[PBEsol] cubic perovskite PbSnO3: Poisson's ratio (Hill) = 0.275, longitudinal wave speed cL in a polycrystal = 5.504 km s⁻¹, transverse wave speed cT in a polycrystalline solid = 3.068 km s⁻¹, Debye temperature from elastic wave velocities = 426.7 K